Computed values

monoclinic HfO2 (space group P21/c, no. 14), pair made of substitutional N on the O site and substitutional Sn on the Hf site, charge 0, spin 1/2, on the O site with 3 Hf at a mean 2.08 Å, about C1 symmetry, nucleus: O with 4 Hf at 2.14 to 2.25 Å, 3.0 Å from the atom with the most spin by r2SCAN on HSE06 geometries (remark: this charge is never the stable one; in a test radical the isotropic part was over 25% off the all-electron value) → isotropic hyperfine interaction with the oxygen-17 nucleus -5.11 MHz, ¹⁷O dipolar hyperfine coupling T (A∥ = a_iso + 2T) -2.49 MHz
a Si dangling bond (backed by three Si) with added H near the interface of HfSiO4 on Si(001), 0.6 Å into the Si from interface 2, the lower (001) face of Si against HfSiO4 by r²SCAN (remark: one site in one model; shallow levels aren't counted; a lower structure may be missing) → stable defect charge state q from VBM to CBM of Si 0.00 e
amorphous InGaZnO_x (In/Ga/Zn molar ratio 3/1/1), O atom (bonded to 3 In and 1 Ga at 1.94 to 2.26 Å), defect-free quenched configuration #5 by r²SCAN (remark: such values missed their lab check; a learned potential made the glass) → C_Q (e²qQ/h) of ¹⁷O 2.30 MHz, quadrupolar asymmetry 0.57
aqueous cleavage of the Si-O bond of Si(OH)3-OAl(OH)3⁻ (a cluster model of a silicate of Al) by water (helped by H3PO4), plus 3 explicit H2O, etchant conc. 1 M, proceeding associatively by ωB97M-V/SMD//B3LYP-D4 (remark: this method missed its lab check; includes the metal's uptake of water; the metal may hold too few waters; forms with a further bridge, which can be much lower, were left out) → E_elec(RC) rel. to isolated reactants -96.6 kJ/mol, electronic energy of the first transition structure (Si–O formation accompanied by H transfer) measured from the reactants at infinite separation -20.6 kJ/mol, electronic energy of the adduct intermediate IM2 with respect to the separated reactants -52.9 kJ/mol
Si-C bond oxidation by H2SO5(aq) (low-k organosilicate, cluster model Si(OH)2F-CH3), +3 explicit H2O, [preassociated etchant] = 1 M, stepwise oxidation by PBE0-D3(BJ)/SMD//B3LYP-D4 (remark: this method missed its lab check) → effective activation Gibbs energy at 25 °C (maximum rise above the lowest preceding minimum, reactants included) 125.6 kJ/mol, lg(k/s⁻¹) per bond from Eyring theory at 25 °C and c(preassociated etchant) = 1 mol/L -9.2
Li_Ti substitutional defect in amorphous Ru50Ti50, arithmetic mean over sites by PBEsol on r2SCAN geometries (remark: not checked against measurements; a learned potential made the glass; only 1 site gave a value; sites were chosen for an easy hop of the host's atom) → binding energy to a neighboring Ti vacancy (positive = attractive) -0.08 eV, energy barrier for hopping into an adjacent Ti vacancy 0.58 eV
HfZrO4 (space group Pc), N on O's site next to Y on Hf's site, polar orthorhombic phase, Hf and Zr in alternate (001) planes, charge 0, on the O site with 2 Zr at 2.04 to 2.16 Å and 1 Hf at 2.13 Å by r²SCAN → average net Bader charge of 2 oxygen atoms at a distance of 2.3 Å from the defect centre -1.33 e, QTAIM charge of a single O atom 2.4 Å away from the defect centre -0.94 e, QTAIM charge of a single O atom 2.5 Å away from the defect centre -1.33 e, QTAIM charge of a single O atom 2.6 Å away from the defect centre -1.35 e, QTAIM charge of a single Zr atom 2.6 Å away from the defect centre 2.59 e, QTAIM charge of a single O atom 2.7 Å away from the defect centre -1.34 e
α-quartz SiO2, pair made of substitutional Mg on the Si site and the Cu interstitial, charge +2, spin 3/2, about C1 symmetry, nucleus: O with 1 Si at 1.68 Å and 1 Mg at 1.95 Å, with the most spin by DD-PBE0 on HSE06 geometries → isotropic hyperfine interaction with the oxygen-17 nucleus -18.8 MHz, ¹⁷O dipolar hyperfine coupling T (A∥ = a_iso + 2T) -45.5 MHz, ¹⁷O C_Q -15.7 MHz, site spin magnetisation (Voronoi-cell integration) 0.920 electrons